| crystal | symmetry | method | optical reflectivity at a wavelength of 589 nm [%] | index of refraction n for 589 nm light | extinction coefficient k at 589 nm | index of refraction n for 193 nm light | extinction coefficient k at 193 nm |
|---|---|---|---|---|---|---|---|
| NbPd₂ | Immm | PBEsol | 54.43 | 3.755 | 3.217 | 1.010 | 2.438 |